When GdCo2IrPt2 (Imma) is calculated with GGA-PBEsol, the DOS within ~0.4 eV of EF is 1.262 states/eV per atom, the near-EF spin polarization is -35.82 %, the Hill-averaged shear modulus GH is 77.68 GPa, the VRH-averaged elastic modulus E is 204.4 GPa, the highest zone-center phonon frequency of the computed cell is 251.7 cm⁻¹ and the largest local magnetic moment (spin contribution) is 6.893 μ_B.
When Ag4ScMg (F-43m, #216) is calculated with DFT-LDA, the DOS within ~0.4 eV of EF is 0.568 states/eV per atom.
We ran GGA-PBEsol on ZnRuHf2 (P4/mmm, #123) and found that its DOS within ~0.4 eV of EF is 0.479 states/eV per atom.
We ran rVV10 on HgB2Si8N8 (P-3m1, #164) and found that its DOS within ~0.4 eV of EF is 0.462 states/eV per atom and its highest zone-center phonon frequency of the computed cell is 1147 cm⁻¹.
We ran r²SCAN on NbTa2N3 (P-62c, #190) and found that its DOS within ~0.4 eV of EF is 0.116 states/eV per atom.
We ran optB86b-vdW on ZrHfAsN (R3m, #160) and found that its DOS within ~0.4 eV of EF is 0.126 states/eV per atom.
We ran r²SCAN on Ti3Pt (Pm-3n) and found that its DOS within ~0.4 eV of EF is 1.164 states/eV per atom.
We ran GGA-PBEsol on MoNbTi6Ge4 (C2/m, #12) and found that its DOS within ~0.4 eV of EF is 0.713 states/eV per atom, its Hill-averaged shear modulus GH is 64.71 GPa, its VRH-averaged elastic modulus E is 170.2 GPa, its Poisson's ratio (Hill) is 0.315, its polycrystalline longitudinal sound velocity is 5.894 km/s and its polycrystalline transverse sound velocity is 3.062 km/s.
We ran AM05 on Mg2HfZr3In6 (I4mm) (at 1.5 GPa) and found that its DOS within ~0.4 eV of EF is 0.568 states/eV per atom.
We ran vdW-DF-C09 on CuZnO2 (P4/mmm, #123) and found that its DOS within ~0.4 eV of EF is 0.360 states/eV per atom, its highest zone-center phonon frequency of the computed cell is 491.3 cm⁻¹ and its excess enthalpy over a mechanical mixture of Fm-3m ZnO and Fm-3m CuO is -1.551 meV per atom.
We ran r²SCAN on Sn2InNi3 (Cmmm, #65) and found that its DOS within ~0.4 eV of EF is 0.396 states/eV per atom.
When GaCu2Pt3 (P2/m, #10) is calculated with DFT-LDA, the DOS within ~0.4 eV of EF is 0.391 states/eV per atom.
We ran r²SCAN on Mg2Pd3Si (R-3m) and found that its DOS within ~0.4 eV of EF is 0.248 states/eV per atom.
We ran BEEF-vdW on HfY2N2 (C2/m, #12) and found that its DOS within ~0.4 eV of EF is 0.619 states/eV per atom.
We ran MS-PBEl on ZrSi (P2_1/m, #11) and found that its DOS within ~0.4 eV of EF is 0.329 states/eV per atom.
When CoGe2 (Cmce, #64) (+1.5% isotropic strain within the (001) plane) is calculated with r2SCAN+SOC, the DOS within ~0.4 eV of EF is 0.412 states/eV per atom.